{"compound": "Ta₃NbC₄", "space_group": "Pm3̄m", "system": "substitutional vanadium on the niobium site, substitution level 1/4", "method": "DFT-LDA", "remark": "doubtful: it includes the strain energy of another functional's geometry", "substitution energy [eV]": 0.5}